Na3Cl2Br [P-6m2, No. 187], (0001) biaxial strain, ε = +3% by PBEsol → V/N 24.7 Å3/atom
PtPdSi2 [P21/m] by SevenNet-l3i5 (machine-learned potential) → V/N 15.3 Å3/atom